CaMn3O13P3 [P2_1/m, no. 11] | r2SCAN+U | Mn 3d electron count per atom (filled states): 4.9 | mean energy of the filled manganese 3d states measured from the valence band edge: -3.75 eV | P 3p electron count per atom (filled states): 1.0 | mean energy of the filled phosphorus 3p states measured from the valence band edge: -5.88 eV | O 2p electron count per atom (filled states): 5.1 | mean energy of the filled oxygen 2p states measured from the valence band edge: -3.67 eV
Cu4Si [Imma, no. 74] | r²SCAN | Cu 3d electron count per atom (filled states): 9.8 | occupied Cu 3d band center relative to the Fermi level: -3.49 eV | Si 3p electron count per atom (filled states): 3.5 | occupied Si 3p band center relative to the Fermi level: -4.44 eV
C26H36N2O2 [P-1] | r2SCAN+rVV10 | C 2p electron count per atom (filled states): 2.8 | mean energy of the filled carbon 2p states measured from the valence band edge: -5.04 eV | H 1s electron count per atom (filled states): 0.7 | mean energy of the filled hydrogen 1s states measured from the valence band edge: -5.38 eV | O 2p electron count per atom (filled states): 4.6 | mean energy of the filled oxygen 2p states measured from the valence band edge: -4.80 eV
Mg2Sn5 [Pmmn] | r²SCAN | Sn 5s electron count per atom (filled states): 1.7 | occupied Sn 5s band center relative to the Fermi level: -6.97 eV | Sn 5p electron count per atom (filled states): 2.8 | occupied Sn 5p band center relative to the Fermi level: -3.07 eV
CuRh2Sn [P4/mmm, no. 123] | r²SCAN | Rh 4d electron count per atom (filled states): 8.6 | occupied Rh 4d band center relative to the Fermi level: -2.41 eV | Cu 3d electron count per atom (filled states): 9.7 | occupied Cu 3d band center relative to the Fermi level: -2.25 eV | Sn 5s electron count per atom (filled states): 1.3 | occupied Sn 5s band center relative to the Fermi level: -8.71 eV
AgPt12Sn3 [P4/mmm, no. 123] | r²SCAN | Sn 5p electron count per atom (filled states): 2.5 | occupied Sn 5p band center relative to the Fermi level: -5.24 eV
Pd5AuIn4 [P4/mmm] | r²SCAN | In 5p electron count per atom (filled states): 2.1 | occupied In 5p band center relative to the Fermi level: -3.93 eV
CoNiTi6 [I4/mmm, no. 139] | r²SCAN | Ti 3d electron count per atom (filled states): 3.0 | occupied Ti 3d band center relative to the Fermi level: -1.39 eV | Co 3d electron count per atom (filled states): 7.8 | occupied Co 3d band center relative to the Fermi level: -2.44 eV | Ni 3d electron count per atom (filled states): 8.8 | occupied Ni 3d band center relative to the Fermi level: -2.53 eV
As2O8RbSb [P-3, no. 147] | r²SCAN | Rb 4p electron count per atom (filled states): 6.0 | mean energy of the filled rubidium 4p states measured from the valence band edge: -7.65 eV | Sb 5s electron count per atom (filled states): 0.7 | mean energy of the filled antimony 5s states measured from the valence band edge: -9.13 eV | Sb 5p electron count per atom (filled states): 1.1 | mean energy of the filled antimony 5p states measured from the valence band edge: -5.81 eV
BiGa3La2Pd4 [P-4m2, no. 115] | r²SCAN | La 5d electron count per atom (filled states): 1.9 | occupied La 5d band center relative to the Fermi level: -2.49 eV | La 4f electron count per atom (filled states): 0.2 | occupied La 4f band center relative to the Fermi level: -1.85 eV | Pd 4d electron count per atom (filled states): 9.3 | occupied Pd 4d band center relative to the Fermi level: -3.39 eV
C3H9F6N3O2V2 [P222_1, no. 17] | r2SCAN+U+rVV10 | V 3d electron count per atom (filled states): 2.9 | mean energy of the filled vanadium 3d states measured from the valence band edge: -3.21 eV | C 2p electron count per atom (filled states): 2.7 | mean energy of the filled carbon 2p states measured from the valence band edge: -5.53 eV | O 2p electron count per atom (filled states): 4.6 | mean energy of the filled oxygen 2p states measured from the valence band edge: -3.01 eV
Bi3In3S8 [R-3m, no. 166] | r2SCAN+rVV10 | S 3p electron count per atom (filled states): 4.6 | occupied S 3p band center relative to the Fermi level: -4.07 eV
CGa2Nb4 [Fd-3m, no. 227] | r²SCAN | C 2p electron count per atom (filled states): 3.2 | occupied C 2p band center relative to the Fermi level: -3.88 eV
Ni2RuTa [P4/mmm, no. 123] | r²SCAN | Ta 5d electron count per atom (filled states): 3.9 | occupied Ta 5d band center relative to the Fermi level: -3.39 eV | Ni 3d electron count per atom (filled states): 8.8 | occupied Ni 3d band center relative to the Fermi level: -2.20 eV | Ru 4d electron count per atom (filled states): 7.4 | occupied Ru 4d band center relative to the Fermi level: -2.85 eV
Rb4CuSi2O7 [P-1] | r2SCAN+U | O 2p electron count per atom (filled states): 5.2 | mean energy of the filled oxygen 2p states measured from the valence band edge: -2.64 eV
Bi4PdRh3Sr2 [P-4m2, no. 115] | r2SCAN+rVV10 | Rh 4d electron count per atom (filled states): 8.6 | occupied Rh 4d band center relative to the Fermi level: -2.15 eV | Pd 4d electron count per atom (filled states): 9.4 | occupied Pd 4d band center relative to the Fermi level: -3.15 eV | Bi 6s electron count per atom (filled states): 1.7 | occupied Bi 6s band center relative to the Fermi level: -11.43 eV